First-principles data

Li4CoHfO6 (C2) / HSE06 / computed minimum direct energy gap 3.19 eV / computed energy gap including spin-orbit interaction 3.11 eV
Yb2Cu(BO3)2 (C2/m) / HSE06 / computed minimum direct energy gap 0.31 eV
Na2InSbSe4 (P2/m) / HSE06 / computed minimum direct energy gap 1.72 eV / computed energy gap including spin-orbit interaction 0.90 eV / computed spin-orbit-corrected direct band-gap energy 1.67 eV
CuCd3Cl8 (C2/m) / r2SCAN+U+rVV10 / computed minimum direct energy gap 1.14 eV
CsLi2HoI6 (R-3) / HSE06 (remark: 4f levels left out) / computed minimum direct energy gap 4.55 eV / computed energy gap including spin-orbit interaction 3.98 eV / computed spin-orbit-corrected direct band-gap energy 4.16 eV
KPbYBr6 (P-31c) / HSE06 / computed minimum direct energy gap 5.13 eV / computed energy gap including spin-orbit interaction 4.16 eV / computed spin-orbit-corrected direct band-gap energy 4.18 eV
Cs2KTlO3 (C2/m) / HSE06 / computed minimum direct energy gap 3.05 eV / computed energy gap including spin-orbit interaction 3.00 eV / computed spin-orbit-corrected direct band-gap energy 3.05 eV
Tl2FeP2O6 (C2/m) / HSE06 / computed minimum direct energy gap 3.86 eV / computed energy gap including spin-orbit interaction 3.69 eV
NaTl2F3 (Immm) / HSE06 / computed minimum direct energy gap 2.53 eV / computed energy gap including spin-orbit interaction 2.35 eV / computed spin-orbit-corrected direct band-gap energy 2.35 eV
InPuCl4 (C2/c) / r2SCAN+U / computed minimum direct energy gap 1.76 eV / computed energy gap including spin-orbit interaction 1.63 eV
BaSr3Ge2 (Pmc21) / HSE06 / computed minimum direct energy gap 0.52 eV / computed energy gap including spin-orbit interaction 0.52 eV
NbV2O6 (P1) / HSE06 / computed minimum direct energy gap 2.44 eV
FrCuF3 (I4/mcm) / HSE06 / computed minimum direct energy gap 4.96 eV / computed energy gap including spin-orbit interaction 4.95 eV
AgCu2TaSe4 (P-42m) / HSE06 / computed minimum direct energy gap 2.98 eV / computed energy gap including spin-orbit interaction 2.28 eV / computed spin-orbit-corrected direct band-gap energy 2.95 eV
ZnNi2O4 (I4_1/a) / HSE06 / computed minimum direct energy gap 2.13 eV
Na4ReO4N (I4) / HSE06 / computed minimum direct energy gap 4.05 eV / computed energy gap including spin-orbit interaction 4.00 eV / computed spin-orbit-corrected direct band-gap energy 4.00 eV
Rb2PbSnCl6 (P2_1/c) / HSE06 / computed minimum direct energy gap 2.65 eV / computed energy gap including spin-orbit interaction 1.96 eV / computed spin-orbit-corrected direct band-gap energy 1.96 eV
CsBeAsO4 (Pna21) / HSE06 / computed minimum direct energy gap 6.16 eV / computed energy gap including spin-orbit interaction 6.16 eV
Li3LuBr6 (C2/c) / HSE06 / computed minimum direct energy gap 5.76 eV / computed energy gap including spin-orbit interaction 5.47 eV / computed spin-orbit-corrected direct band-gap energy 5.71 eV
Mg4VN4 (P-1) / HSE06 / computed minimum direct energy gap 0.47 eV
SrCa2YbSb2O (I4mm) / HSE06 / computed minimum direct energy gap 1.26 eV / computed energy gap including spin-orbit interaction 0.84 eV / computed spin-orbit-corrected direct band-gap energy 0.88 eV
RbY(NH2)4 (C2/c) / r2SCAN / computed minimum direct energy gap 3.20 eV
Li4PoO5 (P-1) / HSE06 / computed minimum direct energy gap 3.18 eV / computed energy gap including spin-orbit interaction 3.05 eV / computed spin-orbit-corrected direct band-gap energy 3.21 eV
Rb2Ca2US6 (C2/m) / HSE06 / computed minimum direct energy gap 2.50 eV / computed energy gap including spin-orbit interaction 2.30 eV / computed spin-orbit-corrected direct band-gap energy 2.32 eV